Relaxed structures from a DFT study of Be on Al's site next to a vacancy of N in AlN (P63mc)

They can include metastable forms and reference structures, such as a clean host or a free molecule. Learned potentials proposed many of the starting structures, and made any amorphous part.

A periodic cell (Al149BeN149, charge +2), relaxed in DD-r2SCAN (23.6% exact exchange):
299
Lattice="15.468 0 0 -7.734 13.3956 0 0 0 14.8518" pbc="T T T"
Al -0.002 1.781 -0.001
Al -1.55 4.464 -0.001
Al 1.532 4.458 -0.001
Al -3.1 7.146 0
Al -0.014 7.136 -0.001
Al 3.073 7.133 0.018
Al 9.273 7.195 0.018
Al -4.639 9.831 0.001
Al -6.181 12.502 0.001
Al -3.09 12.506 -0.001
Al 6.226 12.472 0.018
Al 6.191 6.752 0.133
Al 4.302 10.025 0.133
Be 8.127 10.051 0.177
N 7.745 9.831 1.815
N 0.001 1.786 1.889
N 3.095 1.789 1.887
N 6.189 1.791 1.887
N 9.282 1.788 1.887
N 12.375 1.785 1.888
N -1.547 4.466 1.889
N 1.547 4.466 1.888
N 4.641 4.479 1.884
N 7.732 4.477 1.885
N 10.826 4.468 1.888
N -3.094 7.147 1.889
N 0 7.145 1.888
N 3.094 7.145 1.9
N 6.184 7.15 1.892
N 9.276 7.147 1.902
N -4.638 9.827 1.892
N -1.544 9.825 1.887
N 1.558 9.819 1.884
N 4.643 9.82 1.892
N -6.184 12.504 1.892
N -3.088 12.507 1.888
N 0.005 12.503 1.887
N 3.102 12.496 1.885
N 6.186 12.499 1.902
Al 1.547 0.895 2.476
Al 4.641 0.894 2.475
Al 7.734 0.894 2.476
Al 10.83 0.901 2.478
Al 13.924 0.899 2.475
Al -0.004 3.571 2.475
Al 3.087 3.568 2.478
Al 6.188 3.569 2.479
Al 9.288 3.572 2.478
Al 12.375 3.573 2.474
Al 1.532 6.244 2.481
Al 4.614 6.245 2.518
Al 7.766 6.246 2.514
Al -1.551 6.25 2.475
Al 10.834 6.252 2.475
Al -3.093 8.932 2.476
Al -0.007 8.928 2.478
Al 3.074 8.912 2.518
Al 9.28 8.939 2.466
Al 6.229 8.956 2.458
Al -4.634 11.614 2.475
Al -1.546 11.611 2.475
Al 1.544 11.613 2.479
Al 4.651 11.641 2.514
Al 7.74 11.606 2.466
N 1.547 0.895 4.364
N 4.642 0.896 4.364
N 7.735 0.894 4.364
N 10.828 0.891 4.364
N 13.921 0.893 4.364
N 0 3.573 4.365
N 3.095 3.576 4.365
N 6.187 3.575 4.364
N 9.279 3.575 4.364
N 12.373 3.572 4.364
N -1.547 6.252 4.365
N 1.547 6.252 4.367
N 4.645 6.257 4.389
N 7.727 6.256 4.385
N 10.827 6.253 4.364
N -3.092 8.931 4.364
N 0.003 8.931 4.365
N 3.1 8.933 4.389
N 6.192 8.934 4.353
N 9.273 8.936 4.365
N -4.637 11.613 4.362
N -1.545 11.611 4.364
N 1.549 11.609 4.364
N 4.64 11.603 4.385
N 7.735 11.601 4.365
Al -1.548 4.465 4.95
Al -4.636 9.829 4.943
Al -1.548 9.826 4.95
Al -6.181 12.505 4.943
Al -3.092 12.505 4.95
Al 0.001 1.788 4.95
Al 3.094 1.785 4.95
Al 6.187 1.784 4.951
Al 9.28 1.787 4.951
Al 12.376 1.788 4.951
Al 1.544 4.463 4.953
Al 4.641 4.456 4.959
Al 7.734 4.458 4.958
Al 10.829 4.466 4.951
Al -3.093 7.146 4.95
Al -0.005 7.144 4.953
Al 3.084 7.14 4.967
Al 9.29 7.149 4.951
Al 6.189 7.155 4.976
Al 1.538 9.83 4.959
Al 4.65 9.821 4.976
Al 7.736 9.826 4.966
Al -0.002 12.505 4.951
Al 3.087 12.507 4.958
Al 6.195 12.509 4.951
N 0 1.786 6.841
N 3.094 1.786 6.84
N 6.187 1.787 6.841
N 9.28 1.787 6.84
N 12.374 1.786 6.841
N -1.548 4.465 6.84
N 1.546 4.464 6.842
N 4.64 4.461 6.844
N 7.733 4.462 6.844
N 10.827 4.466 6.841
N -3.095 7.146 6.841
N -0.002 7.145 6.842
N 3.087 7.142 6.849
N 9.284 7.144 6.837
N -4.638 9.827 6.833
N -1.548 9.825 6.84
N 1.542 9.827 6.844
N -6.184 12.504 6.833
N -3.093 12.504 6.841
N 0 12.504 6.841
N 3.09 12.504 6.844
N 6.188 12.507 6.837
N 6.186 7.156 6.883
N 4.649 9.818 6.883
N 7.724 9.819 6.875
Al 1.547 0.894 7.423
Al 4.64 0.892 7.424
Al 7.733 0.893 7.424
Al 10.827 0.899 7.425
Al 13.922 0.9 7.426
Al -0.004 3.571 7.424
Al 3.088 3.566 7.426
Al 6.187 3.567 7.428
Al 9.285 3.57 7.425
Al 12.375 3.573 7.425
Al 1.535 6.245 7.428
Al 4.626 6.239 7.419
Al 7.751 6.242 7.418
Al 10.833 6.25 7.426
Al -1.55 6.25 7.424
Al -3.093 8.932 7.423
Al -0.009 8.93 7.426
Al 3.075 8.925 7.419
Al 9.299 8.926 7.412
Al -4.639 11.611 7.423
Al -1.548 11.611 7.424
Al 1.541 11.614 7.428
Al 4.64 11.63 7.418
Al 7.739 11.629 7.412
Al 6.19 8.933 7.47
N 1.545 0.894 9.316
N 4.639 0.893 9.316
N 7.733 0.894 9.316
N 10.827 0.899 9.317
N 13.921 0.893 9.319
N -0.004 3.571 9.316
N 3.086 3.567 9.318
N 6.186 3.572 9.321
N 9.285 3.57 9.317
N 12.373 3.572 9.316
N -1.551 6.25 9.316
N 1.538 6.247 9.319
N 4.62 6.233 9.31
N 7.753 6.237 9.31
N 10.826 6.252 9.319
N -3.094 8.93 9.316
N -0.009 8.928 9.318
N 3.067 8.923 9.31
N 9.303 8.925 9.298
N -4.644 11.609 9.319
N -1.548 11.61 9.316
N 1.546 11.61 9.321
N 4.637 11.634 9.31
N 7.739 11.633 9.298
N 6.184 8.93 9.475
Al 6.186 7.046 9.841
Al 4.554 9.873 9.841
Al 7.825 9.877 9.843
Al -0.001 1.788 9.9
Al 3.091 1.781 9.899
Al 6.185 1.781 9.899
Al 9.279 1.786 9.897
Al 12.376 1.79 9.9
Al 4.629 4.442 9.899
Al 7.743 4.447 9.898
Al -1.549 4.465 9.899
Al 1.538 4.459 9.899
Al 10.831 4.466 9.9
Al -3.093 7.144 9.9
Al -0.01 7.141 9.899
Al 3.075 7.135 9.894
Al 9.293 7.148 9.906
Al -4.627 9.825 9.908
Al -1.554 9.825 9.899
Al 1.52 9.826 9.899
Al -6.18 12.515 9.908
Al -3.094 12.503 9.899
Al -0.006 12.505 9.899
Al 3.082 12.521 9.898
Al 6.196 12.513 9.906
Al 6.191 8.934 11.667
N 7.754 9.836 11.745
N -0.002 1.782 11.792
N 3.09 1.78 11.79
N 6.186 1.787 11.793
N 9.28 1.787 11.788
N 12.379 1.783 11.793
N -1.549 4.465 11.79
N 1.542 4.464 11.792
N 4.635 4.463 11.795
N 7.734 4.468 11.793
N 10.827 4.472 11.793
N -3.099 7.146 11.792
N -0.004 7.143 11.792
N 3.092 7.144 11.792
N 6.182 7.118 11.767
N 9.271 7.163 11.805
N -4.654 9.822 11.801
N -1.555 9.825 11.79
N 1.541 9.822 11.795
N 4.614 9.834 11.767
N -6.196 12.493 11.801
N -3.095 12.503 11.79
N 0 12.503 11.793
N 3.095 12.503 11.793
N 6.198 12.486 11.805
Al 1.542 0.887 12.375
Al 4.638 0.891 12.373
Al 7.734 0.894 12.372
Al 10.829 0.902 12.366
Al 13.925 0.888 12.38
Al -0.007 3.568 12.373
Al 3.081 3.562 12.366
Al 6.187 3.568 12.368
Al 9.288 3.57 12.366
Al 12.375 3.574 12.374
Al -1.554 6.249 12.373
Al 1.534 6.245 12.372
Al 4.626 6.243 12.353
Al 7.745 6.25 12.358
Al 10.825 6.259 12.38
Al -3.102 8.931 12.375
Al -0.016 8.926 12.366
Al 3.079 8.924 12.353
Al 9.264 8.949 12.42
Al -4.639 11.611 12.379
Al -1.551 11.61 12.373
Al 1.542 11.613 12.368
Al 4.644 11.621 12.358
Al 7.74 11.587 12.42
N 1.54 0.885 14.266
N 4.641 0.897 14.265
N 7.738 0.896 14.265
N 10.83 0.909 14.258
N 13.925 0.866 14.273
N -0.007 3.567 14.265
N 3.076 3.561 14.26
N 6.187 3.583 14.269
N 9.295 3.568 14.258
N 12.374 3.573 14.265
N -1.555 6.249 14.265
N 4.627 6.247 14.258
N 7.744 6.243 14.257
N 1.546 6.252 14.268
N 10.806 6.27 14.273
N -3.104 8.93 14.266
N -0.019 8.922 14.26
N 3.082 8.922 14.258
N 9.22 8.987 14.309
N 7.752 11.53 14.309
N -4.634 11.614 14.269
N -1.544 11.609 14.265
N 1.555 11.606 14.269
N 4.637 11.624 14.257
Al 9.283 1.788 14.85
Al 4.607 4.409 14.85
Al 7.767 4.418 14.849
Al 1.481 9.824 14.85
Al 3.069 12.556 14.849
Al 3.086 1.772 14.85
Al 6.187 1.78 14.85
Al 12.385 1.787 14.85
Al 10.833 4.476 14.85
Al -1.564 9.825 14.85
Al -0.006 12.507 14.85

A periodic cell (Al149BeN149, charge +1, net moment 1 μB), relaxed in DD-r2SCAN (23.6% exact exchange):
299
Lattice="15.468 0 0 -7.734 13.3956 0 0 0 14.8518" pbc="T T T"
Al -0.002 1.779 0.001
Al 3.091 1.779 0
Al 6.189 1.786 -0.001
Al 9.283 1.788 -0.001
Al 12.381 1.78 0
Al 4.627 4.439 0.002
Al -1.552 4.463 0
Al 1.537 4.458 0
Al 7.741 4.455 0.001
Al 10.825 4.476 0
Al 6.17 7.003 0.041
Al -3.102 7.147 0.001
Al -0.012 7.14 0
Al 3.073 7.133 0.007
Al 9.265 7.195 0.014
Al -4.638 9.833 0.004
Al -1.555 9.826 0
Al 1.517 9.826 0.002
Al 4.509 9.881 0.041
Al -6.179 12.501 0.004
Al -3.087 12.507 0.002
Al 0 12.506 0
Al 3.088 12.515 0.001
Al 6.223 12.465 0.014
Be 8.096 10.033 0.168
N 7.753 9.836 1.82
N 0.001 1.785 1.891
N 3.096 1.789 1.89
N 6.19 1.791 1.889
N 9.283 1.788 1.889
N 12.376 1.785 1.89
N -1.548 4.465 1.891
N 1.546 4.465 1.89
N 4.64 4.473 1.889
N 7.732 4.474 1.888
N 10.826 4.468 1.89
N -3.095 7.147 1.891
N -0.001 7.145 1.89
N 3.092 7.144 1.891
N 9.278 7.148 1.898
N 6.185 7.155 1.877
N -4.633 9.829 1.894
N -1.544 9.825 1.89
N 1.553 9.821 1.889
N 4.648 9.818 1.878
N -6.18 12.508 1.894
N -3.087 12.507 1.892
N 0.005 12.504 1.889
N 3.099 12.498 1.888
N 6.188 12.5 1.898
Al 6.227 8.954 2.444
Al 1.549 0.895 2.477
Al 4.642 0.896 2.477
Al 7.735 0.895 2.475
Al 10.83 0.896 2.476
Al 13.923 0.894 2.475
Al -0.003 3.571 2.476
Al 3.09 3.572 2.478
Al 6.188 3.573 2.477
Al 9.283 3.574 2.476
Al 12.373 3.573 2.474
Al 1.538 6.247 2.478
Al -1.55 6.251 2.476
Al 4.629 6.251 2.49
Al 7.747 6.252 2.486
Al 10.829 6.254 2.475
Al -3.091 8.932 2.477
Al -0.003 8.929 2.477
Al 3.087 8.922 2.49
Al 9.28 8.94 2.462
Al -4.633 11.615 2.478
Al -1.544 11.611 2.477
Al 1.547 11.611 2.477
Al 4.647 11.622 2.486
Al 7.741 11.606 2.462
N 6.195 8.936 4.344
N 1.547 0.896 4.367
N 4.642 0.896 4.367
N 7.735 0.894 4.366
N 10.828 0.892 4.365
N 13.921 0.893 4.366
N -0.001 3.573 4.366
N 3.094 3.575 4.366
N 6.187 3.575 4.366
N 9.279 3.575 4.365
N 12.373 3.572 4.366
N -1.548 6.252 4.366
N 1.547 6.252 4.366
N 4.644 6.257 4.371
N 7.729 6.255 4.369
N 10.827 6.253 4.366
N -3.092 8.931 4.367
N 0.002 8.931 4.366
N 3.099 8.932 4.371
N 9.278 8.935 4.36
N -4.637 11.613 4.366
N -1.545 11.611 4.367
N 1.549 11.61 4.366
N 4.641 11.605 4.369
N 7.736 11.606 4.36
Al 9.284 7.149 4.946
Al -4.638 9.827 4.946
Al -6.184 12.504 4.946
Al 6.192 12.504 4.946
Al 0 1.786 4.951
Al 3.094 1.786 4.952
Al 6.188 1.786 4.951
Al 9.281 1.787 4.95
Al 12.375 1.787 4.951
Al -1.548 4.465 4.951
Al 1.545 4.464 4.952
Al 4.641 4.463 4.953
Al 7.734 4.465 4.953
Al 10.828 4.467 4.951
Al -3.094 7.146 4.951
Al -0.003 7.144 4.952
Al 3.09 7.143 4.955
Al 6.189 7.154 4.955
Al -1.547 9.825 4.952
Al 1.544 9.826 4.953
Al 4.649 9.822 4.955
Al 7.738 9.827 4.952
Al -3.092 12.505 4.952
Al 0 12.504 4.951
Al 3.092 12.504 4.953
N -0.001 1.785 6.843
N 3.093 1.786 6.842
N 6.187 1.787 6.842
N 9.281 1.787 6.842
N 12.374 1.786 6.843
N -1.549 4.465 6.842
N 1.545 4.464 6.842
N 4.639 4.464 6.842
N 7.733 4.466 6.843
N 10.826 4.466 6.843
N -3.096 7.145 6.843
N -0.002 7.145 6.842
N 3.09 7.143 6.843
N 9.281 7.146 6.838
N -4.641 9.825 6.838
N -1.548 9.824 6.842
N 1.545 9.824 6.842
N -6.186 12.503 6.838
N -3.094 12.503 6.843
N 0 12.503 6.842
N 3.093 12.503 6.843
N 6.187 12.503 6.838
N 6.186 7.15 6.853
N 4.644 9.821 6.853
N 7.73 9.822 6.851
Al 1.546 0.892 7.426
Al 4.64 0.893 7.426
Al 7.734 0.894 7.425
Al 10.827 0.896 7.426
Al 13.921 0.894 7.427
Al -0.003 3.571 7.426
Al 3.09 3.57 7.425
Al 6.187 3.571 7.426
Al 9.282 3.572 7.426
Al 12.373 3.572 7.426
Al 1.54 6.248 7.425
Al 4.634 6.247 7.419
Al 7.741 6.25 7.421
Al -1.55 6.251 7.426
Al 10.827 6.252 7.427
Al -3.095 8.932 7.426
Al -0.005 8.93 7.425
Al 3.086 8.929 7.419
Al 6.189 8.932 7.438
Al 9.288 8.93 7.419
Al -4.641 11.61 7.426
Al -1.548 11.611 7.426
Al 1.545 11.611 7.426
Al 4.642 11.618 7.421
Al 7.736 11.617 7.419
N 1.545 0.89 9.319
N 4.639 0.893 9.317
N 7.734 0.894 9.317
N 10.827 0.894 9.318
N 13.92 0.889 9.321
N -0.004 3.57 9.317
N 3.089 3.569 9.317
N 6.186 3.573 9.318
N 9.281 3.572 9.318
N 12.372 3.571 9.319
N 1.54 6.249 9.317
N 4.631 6.244 9.314
N 7.739 6.249 9.317
N -1.552 6.25 9.317
N 10.823 6.254 9.321
N -3.098 8.931 9.319
N -0.006 8.929 9.317
N 3.082 8.927 9.314
N 9.285 8.93 9.31
N -4.643 11.609 9.32
N -1.548 11.61 9.317
N 1.546 11.61 9.318
N 4.64 11.617 9.317
N 7.735 11.615 9.31
N 6.183 8.929 9.365
Al -0.001 1.785 9.902
Al 3.091 1.782 9.9
Al 6.186 1.784 9.9
Al 9.28 1.786 9.9
Al 12.375 1.786 9.902
Al -1.55 4.464 9.901
Al 1.541 4.461 9.899
Al 4.634 4.454 9.897
Al 7.736 4.459 9.899
Al 10.827 4.467 9.902
Al -3.096 7.145 9.902
Al -0.008 7.143 9.899
Al 3.082 7.138 9.893
Al 6.184 7.109 9.863
Al 9.284 7.151 9.908
Al -4.64 9.825 9.909
Al -1.553 9.825 9.9
Al 1.533 9.825 9.897
Al 4.608 9.839 9.863
Al 7.763 9.841 9.871
Al -6.187 12.504 9.909
Al -3.095 12.503 9.9
Al -0.003 12.504 9.9
Al 3.088 12.509 9.899
Al 6.194 12.504 9.908
N -0.002 1.781 11.794
N 3.09 1.781 11.792
N 6.187 1.787 11.792
N 9.281 1.787 11.792
N 12.377 1.782 11.795
N -1.55 4.464 11.792
N 1.542 4.462 11.791
N 4.635 4.461 11.791
N 7.732 4.469 11.794
N 10.825 4.471 11.795
N -3.1 7.146 11.794
N -0.006 7.143 11.791
N 3.087 7.141 11.789
N 6.178 7.125 11.786
N 9.271 7.163 11.806
N -4.655 9.823 11.802
N -1.554 9.825 11.792
N 1.54 9.822 11.791
N 4.619 9.826 11.786
N 7.732 9.823 11.778
N -6.195 12.492 11.802
N -3.094 12.503 11.792
N 0 12.503 11.792
N 3.095 12.5 11.794
N 6.198 12.487 11.806
Al 6.18 8.927 12.053
Al 1.543 0.887 12.377
Al 4.639 0.892 12.375
Al 7.734 0.894 12.375
Al 10.828 0.896 12.373
Al 13.924 0.886 12.382
Al -0.006 3.567 12.375
Al 3.085 3.564 12.372
Al 6.185 3.569 12.373
Al 9.283 3.572 12.373
Al 12.372 3.572 12.377
Al -1.555 6.25 12.375
Al 1.533 6.244 12.373
Al 4.619 6.238 12.364
Al 7.744 6.249 12.369
Al 10.822 6.259 12.382
Al -3.102 8.932 12.377
Al -0.012 8.928 12.372
Al 3.07 8.92 12.364
Al 9.267 8.947 12.425
Al -4.639 11.611 12.382
Al -1.549 11.611 12.375
Al 1.543 11.611 12.373
Al 4.642 11.621 12.369
Al 7.741 11.59 12.425
N 1.544 0.888 14.267
N 4.643 0.897 14.267
N 7.737 0.896 14.266
N 10.83 0.892 14.265
N 13.925 0.866 14.273
N -0.007 3.566 14.267
N 3.085 3.568 14.264
N 6.186 3.579 14.267
N 9.281 3.577 14.265
N 12.37 3.57 14.268
N -1.556 6.25 14.267
N 1.539 6.248 14.265
N 4.623 6.245 14.258
N 7.725 6.269 14.261
N 10.805 6.27 14.273
N -3.1 8.932 14.267
N -0.009 8.927 14.265
N 3.079 8.92 14.258
N 9.23 8.989 14.31
N 7.758 11.538 14.31
N -4.63 11.617 14.271
N -1.543 11.611 14.267
N 1.552 11.607 14.267
N 4.65 11.594 14.261

A periodic cell (Al149BeN149), relaxed in DD-r2SCAN (23.6% exact exchange):
299
Lattice="15.468 0 0 -7.734 13.3956 0 0 0 14.8518" pbc="T T T"
Al -0.003 1.777 0.002
Al 3.093 1.783 0.001
Al 6.19 1.791 0
Al 9.284 1.789 -0.001
Al 12.38 1.776 0
Al -1.553 4.463 0.001
Al 1.539 4.459 0
Al 4.636 4.46 0
Al 10.821 4.476 0
Al -3.104 7.148 0.002
Al -0.01 7.142 0
Al 9.257 7.195 0.009
Al -4.642 9.833 0.006
Al -1.55 9.826 0.001
Al 1.539 9.823 0
Al -6.181 12.498 0.006
Al -3.086 12.508 0.004
Al 0.005 12.504 0
Al 6.218 12.458 0.009
Be 8.06 10.013 0.155
N 7.759 9.839 1.826
N 0.001 1.786 1.893
N 3.097 1.79 1.893
N 6.191 1.791 1.891
N 9.284 1.789 1.89
N 12.376 1.785 1.891
N -1.548 4.465 1.892
N 1.545 4.465 1.891
N 4.641 4.471 1.889
N 7.732 4.474 1.887
N 10.827 4.468 1.891
N -3.094 7.147 1.893
N -0.002 7.144 1.891
N 3.09 7.143 1.885
N 9.28 7.149 1.895
N 6.186 7.164 1.857
N -4.629 9.831 1.897
N -1.542 9.826 1.893
N 1.552 9.823 1.889
N 4.656 9.814 1.858
N -6.176 12.51 1.897
N -3.085 12.508 1.894
N 0.006 12.504 1.891
N 3.1 12.498 1.887
N 6.19 12.501 1.895
Al 6.225 8.953 2.432
Al 1.55 0.896 2.478
Al 4.644 0.897 2.477
Al 7.737 0.895 2.475
Al 10.83 0.891 2.473
Al 13.923 0.89 2.474
Al -0.002 3.571 2.476
Al 3.094 3.576 2.475
Al 6.188 3.577 2.474
Al 9.28 3.577 2.473
Al 12.372 3.572 2.474
Al -1.55 6.251 2.476
Al 1.544 6.25 2.474
Al 4.642 6.261 2.464
Al 7.733 6.262 2.463
Al 10.825 6.255 2.474
Al -3.09 8.933 2.478
Al 0.002 8.93 2.475
Al 3.102 8.928 2.464
Al 9.28 8.941 2.456
Al -4.633 11.615 2.479
Al -1.542 11.612 2.477
Al 1.551 11.609 2.474
Al 4.649 11.605 2.463
Al 7.742 11.605 2.456
N 6.197 8.937 4.338
N 1.548 0.896 4.369
N 4.642 0.896 4.368
N 7.735 0.895 4.366
N 10.828 0.892 4.365
N 13.921 0.893 4.367
N -0.001 3.572 4.368
N 3.095 3.575 4.367
N 6.188 3.575 4.365
N 9.279 3.575 4.365
N 12.373 3.572 4.367
N -1.548 6.252 4.368
N 1.547 6.252 4.365
N 4.644 6.257 4.356
N 7.73 6.256 4.356
N 10.827 6.253 4.367
N -3.091 8.931 4.369
N 0.002 8.931 4.367
N 3.1 8.932 4.356
N 9.282 8.935 4.357
N -4.636 11.613 4.37
N -1.544 11.611 4.368
N 1.549 11.61 4.365
N 4.642 11.605 4.356
N 7.738 11.609 4.357
Al 9.282 1.788 4.949
Al 4.642 4.47 4.946
Al 7.734 4.471 4.947
Al 3.095 7.146 4.944
Al 6.19 7.154 4.94
Al 9.279 7.15 4.943
Al -4.641 9.825 4.948
Al 1.551 9.824 4.947
Al 4.649 9.822 4.94
Al 7.738 9.827 4.944
Al -6.187 12.503 4.948
Al 3.098 12.501 4.947
Al 6.191 12.5 4.943
Al 0 1.786 4.952
Al 3.094 1.788 4.952
Al 6.189 1.789 4.95
Al 12.375 1.785 4.95
Al -1.549 4.465 4.951
Al 1.546 4.466 4.95
Al 10.827 4.468 4.95
Al -3.095 7.146 4.952
Al -0.001 7.145 4.95
Al -1.546 9.825 4.952
Al -3.092 12.505 4.953
Al 0.002 12.504 4.95
N -0.002 1.784 6.844
N 3.092 1.786 6.844
N 6.187 1.788 6.842
N 9.281 1.787 6.842
N 12.374 1.785 6.843
N -1.549 4.465 6.843
N 1.545 4.465 6.841
N 4.639 4.467 6.839
N 7.733 4.469 6.841
N 10.826 4.467 6.843
N -3.097 7.145 6.844
N -0.003 7.144 6.841
N 3.092 7.145 6.837
N 6.186 7.148 6.835
N 9.278 7.147 6.838
N -4.643 9.824 6.842
N -1.548 9.824 6.844
N 1.547 9.823 6.839
N 4.642 9.822 6.835
N 7.732 9.823 6.837
N -6.189 12.501 6.842
N -3.094 12.503 6.845
N 0.001 12.503 6.842
N 3.096 12.501 6.841
N 6.187 12.5 6.838
Al 1.545 0.89 7.428
Al 4.64 0.894 7.427
Al 7.734 0.894 7.426
Al 10.828 0.892 7.426
Al 13.92 0.889 7.427
Al -0.003 3.57 7.426
Al 3.092 3.572 7.424
Al 6.187 3.574 7.424
Al 9.28 3.574 7.426
Al 12.372 3.572 7.427
Al -1.551 6.251 7.426
Al 1.544 6.251 7.423
Al 4.64 6.253 7.422
Al 7.733 6.255 7.425
Al 10.823 6.254 7.427
Al -3.098 8.932 7.428
Al -0.002 8.93 7.424
Al 3.094 8.931 7.422
Al 6.188 8.932 7.424
Al 9.278 8.932 7.427
Al -4.643 11.609 7.429
Al -1.547 11.61 7.427
Al 1.548 11.609 7.424
Al 4.643 11.608 7.425
Al 7.733 11.607 7.427
N 1.544 0.887 9.321
N 4.639 0.893 9.318
N 7.733 0.894 9.317
N 10.826 0.891 9.318
N 13.919 0.886 9.321
N -0.004 3.569 9.318
N 3.09 3.57 9.316
N 6.186 3.573 9.316
N 9.278 3.573 9.318
N 12.37 3.571 9.32
N 1.541 6.249 9.315
N -1.553 6.251 9.318
N 4.637 6.25 9.316
N 7.731 6.256 9.321
N 10.82 6.255 9.321
N -3.101 8.932 9.321
N -0.005 8.93 9.316
N 3.09 8.929 9.316
N 6.181 8.928 9.318
N 9.272 8.933 9.32
N -4.644 11.608 9.322
N -1.548 11.61 9.318
N 1.546 11.609 9.316
N 4.642 11.606 9.321
N 7.731 11.602 9.32
Al -0.003 1.782 9.904
Al 3.09 1.782 9.902
Al 6.186 1.786 9.901
Al 9.28 1.787 9.902
Al 12.374 1.783 9.904
Al -1.551 4.464 9.902
Al 1.542 4.462 9.9
Al 4.636 4.462 9.898
Al 7.732 4.467 9.901
Al 10.824 4.468 9.904
Al -3.1 7.145 9.904
Al -0.006 7.143 9.9
Al 3.087 7.141 9.896
Al 6.181 7.144 9.898
Al 9.277 7.153 9.913
Al -4.65 9.823 9.912
Al -1.553 9.824 9.902
Al 1.541 9.823 9.898
Al 4.636 9.82 9.898
Al 7.725 9.819 9.913
Al -6.193 12.496 9.912
Al -3.097 12.502 9.902
Al -0.001 12.503 9.901
Al 3.093 12.501 9.901
Al 6.192 12.496 9.913
N -0.003 1.78 11.795
N 3.089 1.78 11.793
N 6.187 1.787 11.792
N 9.282 1.787 11.794
N 12.376 1.782 11.796
N -1.551 4.464 11.794
N 1.541 4.46 11.791
N 4.634 4.46 11.789
N 7.731 4.47 11.794
N 10.824 4.47 11.796
N -3.101 7.146 11.795
N -0.008 7.143 11.791
N 3.082 7.139 11.787
N 6.174 7.139 11.8
N 9.272 7.161 11.808
N -4.658 9.823 11.805
N -1.555 9.824 11.793
N 1.539 9.822 11.789
N 4.629 9.816 11.8
N 7.701 9.806 11.812
N -6.198 12.489 11.805
N -3.095 12.503 11.793
N 0 12.503 11.792
N 3.096 12.499 11.794
N 6.196 12.488 11.808
Al 1.542 0.884 12.379
Al 4.639 0.893 12.377
Al 7.734 0.894 12.377
Al 10.828 0.891 12.378
Al 13.923 0.882 12.384
Al -0.006 3.566 12.378
Al 3.087 3.566 12.376
Al 6.184 3.573 12.375
Al 9.278 3.575 12.378
Al 12.37 3.571 12.379
Al 1.535 6.245 12.374
Al 4.623 6.242 12.372
Al -1.556 6.25 12.377
Al 7.732 6.257 12.376
Al 10.817 6.26 12.384
Al -3.105 8.932 12.379
Al -0.01 8.929 12.376
Al 3.076 8.921 12.372
Al 6.162 8.917 12.386
Al 9.254 8.948 12.429
Al -4.642 11.61 12.385
Al -1.548 11.61 12.377
Al 1.545 11.608 12.375
Al 4.643 11.607 12.376
Al 7.735 11.578 12.429
N 1.546 0.889 14.27
N 4.644 0.898 14.269
N 7.737 0.895 14.268
N 10.831 0.885 14.268
N 13.925 0.867 14.275
N -0.007 3.565 14.269
N 3.089 3.57 14.267
N 6.186 3.579 14.266
N 9.274 3.581 14.268
N 12.368 3.569 14.27
N -1.557 6.25 14.269
N 1.534 6.245 14.265
N 4.621 6.245 14.26
N 7.714 6.284 14.264
N 10.806 6.269 14.275
N -3.098 8.933 14.27
N -0.005 8.929 14.267
N 3.078 8.919 14.26
N 9.238 8.989 14.313
N 7.762 11.545 14.313
N -4.627 11.618 14.273
N -1.541 11.612 14.269
N 1.551 11.607 14.266
N 4.658 11.577 14.264
Al 7.728 4.482 14.849
Al 3.077 7.136 14.848
Al 6.155 7.169 14.82
Al 4.645 9.785 14.821
Al 3.104 12.49 14.849
